According to DFT-r2SCAN, tungsten triselenide (#221) has a bulk modulus of 83 GPa.
According to MACE-MPA-0 (machine-learned potential), Co4HfZrSi4 (#12) has a bulk modulus of 189 GPa.
At the PBE+D3(BJ) level, InGaS2 (#160) (using the InGaSe2 cell parameters) shows a bulk modulus of 12 GPa.
At the PET-OMAD-S+D3(BJ) (machine-learned potential) level, RbLiS (#194) (using the KLiS cell parameters) shows a bulk modulus of 47 GPa.
According to PBE+rVV10L, Nb (Im-3m) has a bulk modulus of 176 GPa. Experimentally, Nb (Im-3m) has a bulk modulus of 170.3 GPa (bcc).
At the PET-OMat-S (machine-learned potential) level, PtNi6CuAl8 (#47) shows a bulk modulus of 155 GPa.
At the PET-OMat-S (machine-learned potential) level, HTiS2 (Cmcm) shows a bulk modulus of 72 GPa.
According to DFT-PBE, pyrochlore silver tantalate has a bulk modulus of 127 GPa.
According to DFT-r2SCAN, BaAg2ZrTe4 (#35) has a bulk modulus of 21 GPa.
At the PET-OMAD-S (machine-learned potential) level, ZnCdV2O7 (#12) (C2 configuration, 67% heteroatomic pairs) shows a bulk modulus of 94 GPa.
According to EAM (force field), Co3PdPt3 (R3) has a bulk modulus of 246 GPa.
At the DFT-PBE level, Sn3Ge3N8 (#146) shows a bulk modulus of 122 GPa.
According to PBE+rVV10L, fcc platinum has a bulk modulus of 262 GPa. In experiments on it, the bulk modulus is 276 GPa (fcc).
According to PET-MAD-S 1.6 (machine-learned potential), Au4NBr (#119) has a bulk modulus of 92 GPa.
At the DFT-r2SCAN level, AuCu3-type YSn3 (Pm-3m) shows a bulk modulus of 63 GPa.
According to MACE-MPA-0 (machine-learned potential), RhPtCu6 (#187) has a bulk modulus of 153 GPa.
According to SevenNet-0 (machine-learned potential), RbKAl2H8 (#65) (remark: doubtful) has a bulk modulus of 29 GPa.
At the GFN1-xTB (tight binding) level, SnSi11 (Cm) shows a bulk modulus of 83 GPa.
At the PET-OMat-S (machine-learned potential) level, L10 PdZn (P4/mmm) shows a bulk modulus of 139 GPa.
According to GFN1-xTB (tight binding), SnSi2Ge3 (#21) has a bulk modulus of 74 GPa.
According to DFT-PBE, Li2TaNbO6 (R-3) has a bulk modulus of 143 GPa.
At the GFN1-xTB (tight binding) level, NbW2MoS8 (#25) shows a bulk modulus of 56 GPa.
According to MACE-MPA-0 (machine-learned potential), tantalum carbide (#225) (using the VC cell parameters) has a bulk modulus of 695 GPa. In experiments on unstrained TaC (rock salt, Fm-3m), the bulk modulus is 283 GPa (single crystal, from measured single-crystal elastic constants).
According to DFT-r2SCAN, hexagonal close-packed aluminum has a bulk modulus of 89 GPa. Measurements on Al (Fm-3m) find a bulk modulus of 70 GPa (typical value).